First-principles data

compound & space group & case & method & remark & γ$_{surf}$ [J/m^2] \\
\hline
Zr$_{2}$Nb$_{2}$C$_{3}$ & R$\bar{3}$m & (11$\bar{2}$0)-oriented surface, t$_{film}$ = 6.4 Å & HSE06 & doubtful: it includes the strain energy of another functional's geometry & 2.90 \\
Ce$_{2}$In & P6$_{3}$/mmc & (11$\bar{2}$0)-oriented surface, t$_{film}$ = 10.7 Å & PBEsol & - & 0.87 \\
V$_{3}$C & Pnma & (100)-oriented surface, t$_{film}$ = 8.2 Å & HSE06 & doubtful: it includes the strain energy of another functional's geometry & 3.47 \\
CoAu2CuSn4 & P3m1 & (11-20) surface, 6.2 Å film & HSE06 & doubtful: it includes the strain energy of another functional's geometry & 0.95 \\
SrRuAlO6 & P312 & (11-20) surface, 10.0 Å film & MACE-MPA-0 (machine-learned potential) & - & 0.57 \\
ScCuB & Cmcm & (100)-oriented surface, t$_{film}$ = 3.4 Å & r2SCAN & - & 2.14 \\
ZrNbN & P4/nmm & (100) surface, 9.9 Å film & PBEsol & - & 2.46 \\
CdCoOS & P4/nmm & (101) surface, 10.2 Å film & CHGNet 0.3.0 (machine-learned potential) & - & 0.24 \\
Ru$_{3}$CoNiAl$_{5}$ & P4mm & (110)-oriented surface, t$_{film}$ = 6.3 Å & r2SCAN & doubtful: it includes the strain energy of another functional's geometry & 2.31 \\
Rh$_{2}$Ni & P$\bar{3}$m1 & (10$\bar{1}$0)-oriented surface, t$_{film}$ = 4.6 Å & MACE-MPA-0 (machine-learned potential) & - & 2.09 \\
Ca$_{2}$AsH & P4/nmm & (100)-oriented surface, t$_{film}$ = 4.4 Å & SCAN+rVV10 & doubtful: it includes the strain energy of another functional's geometry & 0.63 \\
V$_{2}$NiCu & P4/mmm & (110)-oriented surface, t$_{film}$ = 3.5 Å & LDA & doubtful: it includes the strain energy of another functional's geometry & 2.75 \\
KLi2SbSe4 & I-42m & (100) surface, 7.0 Å film & PET-OMAD-S (machine-learned potential) & - & 0.22 \\
Co$_{3}$Zn & R$\bar{3}$m & (10$\bar{1}$0)-oriented surface, t$_{film}$ = 5.1 Å & PET-OMat-S (machine-learned potential) & - & 1.92 \\
Cd$_{2}$HgZn$_{2}$Se$_{5}$ & R3m & (11$\bar{2}$0)-oriented surface, t$_{film}$ = 6.3 Å & r2SCAN+D4 & doubtful: it includes the strain energy of another functional's geometry & 0.42 \\
Mg$_{2}$TaPt$_{3}$ & P4/mmm & (101)-oriented surface, t$_{film}$ = 11.1 Å & r2SCAN+SOC & - & 1.94 \\